According to WC, GaAl5P3As3 (P3m1) has a harmonic mean of the directional hole effective masses of 0.253 m0.